1. Ag-Al compound AgAl₅ (space group P3̄m1), Si_Al (site 1 of 3), sublattice concentration 1/20: MACE-MPA-0 (machine-learned potential) substitution energy 0.47 eV
2. As1 In4 N2 Sb1 (space group Pmm2), P_As, sublattice concentration 1/4: DFT-HSE06 density of states within about 0.4 eV of the Fermi level 0.137 states/eV per atom
3. NbPd14Zn (space group P4/mmm), neutral Pd vacancy (site 3 of 5), 32-atom cell, from the pure elements: DFT-r2SCAN formation energy 1.55 eV
4. ZrAuAl2 (space group Cmcm): HISS calculated band gap 0.00 eV
5. As2Se3, Br substituting for Se (3-fold site) in a sheet, 1 in 27: DFT (LDA) (remark: doubtful) work function 4.50 eV
6. Ti-Ag-In compound TiAgIn (space group P6₃/mmc), (112̄0) facet, 9.3-Å-thick slab: DFT-r2SCAN work function 4.48 eV
7. Au1 Ba1 Sb1 Te3 (space group P2₁/m), Bi_Te (next to 1 Au and 2 Sb), sublattice concentration 1/12: DFT-HSE06 (remark: doubtful) calculated widest gap near the Fermi level 0.583 eV
8. strontium molybdenum nitride SrMoN₃ (space group P1): MN15 calculated widest gap near the Fermi level 3.159 eV, calculated gap between filled and empty levels 3.159 eV
9. Sc4Si3GeO14 (space group P1): DFT-PBEsol formation energy -3.10 eV per atom
10. zirconium iron silicide Zr₆FeSi₂ (space group P31m), In_Si, sublattice concentration 1/6: PET-OMat-S (machine-learned potential) substitution energy 1.54 eV
11. In6NPSb4 (space group Pmm2), neutral In vacancy (next to 2 P and 2 Sb), 24-atom cell: DFT-r2SCAN mean outward shift of the defect site's first shell of neighbours -0.278 Å, largest shift of a host atom 0.358 Å
12. La-Rh-Al-Sn compound La₃RhAl₃Sn₂ (space group P6̄2m), (101̄0) facet, 6.4-Å-thick slab: optPBE-vdW density of states within about 0.2 eV of the Fermi level 0.866 states/eV per atom